LDA run on ordered RhNiAs0.5P0.5 in No. 99 finished: near-Fermi-level density of states (DOS, window half-width ≈ 0.2 eV) = 0.155 states/eV per atom
vdW-DF3-opt1 run on BaNi2P2 in No. 139, +3.6% biaxial strain in the (001) plane, other dimensions held finished: near-Fermi-level density of states (DOS, window half-width ≈ 0.2 eV) = 0.719 states/eV per atom, elastic strain energy = 24.37 meV atom⁻¹, mean in-plane stress (negative in compression) = 5.804 GPa
vdW-DF2 run on ordered Nb0.5Ta0.5Mo2 in No. 65, +1.5% shear strain between [100] and [001] finished: near-Fermi-level density of states (DOS, window half-width ≈ 0.2 eV) = 0.486 states/eV per atom, elastic strain energy = 1.505 meV atom⁻¹, τ = 1.827 GPa
LDA run on AgGa3 in P4/mmm finished: near-Fermi-level density of states (DOS, window half-width ≈ 0.2 eV) = 0.365 states/eV per atom, ⟨vF⟩ = 13.19 10⁵ m/s
HISS run on anti-CdI2-type Ta2C, +3.6% shear strain between [11-20] and [1-100] finished: near-Fermi-level density of states (DOS, window half-width ≈ 0.2 eV) = 0.188 states/eV per atom, elastic strain energy = 9.049 meV atom⁻¹, τ = 6.380 GPa
r²SCAN+SOC run on HfNb3CN3 in No. 156 finished: near-Fermi-level density of states (DOS, window half-width ≈ 0.2 eV) = 0.395 states/eV per atom
r²SCAN run on HfRuIrTl in F-43m, on the lattice of HfRuIrAl finished: near-Fermi-level density of states (DOS, window half-width ≈ 0.2 eV) = 0.119 states/eV per atom
HSE06 run on WRu3Al2 in No. 123, -1% biaxial strain in the (100) plane finished: near-Fermi-level density of states (DOS, window half-width ≈ 0.2 eV) = 0.284 states/eV per atom, mean in-plane stress (negative in compression) = -4.178 GPa
r²SCAN run on Sc4InN2S in P-6m2, on the lattice of Sc4InC2S finished: near-Fermi-level density of states (DOS, window half-width ≈ 0.2 eV) = 0.470 states/eV per atom
optB86b-vdW run on VS2 in No. 166 finished: near-Fermi-level density of states (DOS, window half-width ≈ 0.2 eV) = 0.732 states/eV per atom, ⟨vF⟩ = 3.064 10⁵ m/s, maximum site-projected spin moment = 0.001 μB
rev-vdW-DF2 run on HfTi2In3 in No. 164 finished: near-Fermi-level density of states (DOS, window half-width ≈ 0.2 eV) = 0.917 states/eV per atom
MN15-L run on Pt2CdAl in No. 123 finished: near-Fermi-level density of states (DOS, window half-width ≈ 0.2 eV) = 0.344 states/eV per atom
AM05 run on Nb2AuC in No. 166, +0.5% biaxial strain in the (10-10) plane finished: near-Fermi-level density of states (DOS, window half-width ≈ 0.2 eV) = 0.502 states/eV per atom, ⟨vF⟩ = 4.727 10⁵ m/s
SOGGA run on PbSn in No. 166, -1% uniaxial strain along [1-100] finished: near-Fermi-level density of states (DOS, window half-width ≈ 0.2 eV) = 0.193 states/eV per atom
r²SCAN run on Ti6Si2C in No. 189 finished: near-Fermi-level density of states (DOS, window half-width ≈ 0.2 eV) = 0.362 states/eV per atom
PBEsol run on Nb3Ni2 in No. 139 finished: near-Fermi-level density of states (DOS, window half-width ≈ 0.2 eV) = 0.916 states/eV per atom, elastic modulus C11 = 323.0 GPa, elastic modulus C12 = 126.5 GPa, elastic modulus C13 = 150.2 GPa, elastic modulus C33 = 328.1 GPa, elastic modulus C44 = 83.97 GPa